Calculated properties

Within DFT (PBEsol), trigonal ScBN2 (#156) is found to have a hole mass (harmonic mean over directions) of 0.961 m_e.
Within PBE+D3(BJ), monoclinic Al3GaAs3Sb (#8) (shear strain of +1.5% between the [001] and [010] directions) is found to have a hole mass (harmonic mean over directions) of 0.191 m_e.
K2NaCl3 (I4/mmm) (-2% biaxial strain in the (001) plane) was studied in PBE+D3(BJ), where its hole mass (harmonic mean over directions) equals 1.775 m_e, its energy relative to the unstrained cell equals 4.607 meV/atom and its mean in-plane stress, positive in tension equals -1.232 GPa.
Within DFT (r2SCAN), orthorhombic Hf3GeO8 (#65) (remark: doubtful) is found to have a hole mass (harmonic mean over directions) of 0.864 m_e.
Within AM05, rhombohedral MgY2P2Br2 (#160) is found to have a hole mass (harmonic mean over directions) of 1.662 m_e.
trigonal ordered ZnS0.5Se0.5 (#156) (biaxial ε∥ = -0.5%, (0001) plane) was studied in PBE+D3(BJ), where its hole mass (harmonic mean over directions) equals 0.347 m_e, its energy relative to the unstrained cell equals 0.192 meV/atom and its mean in-plane stress, positive in tension equals -0.793 GPa.
tetragonal NaH2N (#138) was studied in DFT (r2SCAN) (remark: doubtful), where its hole mass (harmonic mean over directions) equals 2.710 m_e.
Within DFT (PBEsol), tetragonal In2CaTe4 (#82) is found to have a hole mass (harmonic mean over directions) of 0.968 m_e, a shear modulus (Hill average) of 6.26 GPa, a Young's modulus (Hill average) of 16.77 GPa, an elastic constant C11 of 52.27 GPa and an elastic constant C12 of 16.69 GPa.
Within DFT (PBEsol), cubic ThO2 (thorium(IV) oxide) (#225) (biaxial ε∥ = -1%, (001) plane) (remark: doubtful) is found to have a hole mass (harmonic mean over directions) of 1.176 m_e.
Within rev-vdW-DF2, ZnCl2 (R-3m) (on the lattice of MnCl2) (remark: doubtful) is found to have a hole mass (harmonic mean over directions) of 1.719 m_e.
Within DFT (r2SCAN), orthorhombic Al3InP2As2 (#25) (under uniaxial strain of +0.8% in the [100] direction) is found to have a hole mass (harmonic mean over directions) of 0.299 m_e, an energy relative to the unstrained cell of 0.525 meV/atom and a uniaxial stress, positive in tension of 0.921 GPa.
trigonal ordered ZnSe0.5Te0.5 (#156) was studied in mBJ, where its hole mass (harmonic mean over directions) equals 0.379 m_e.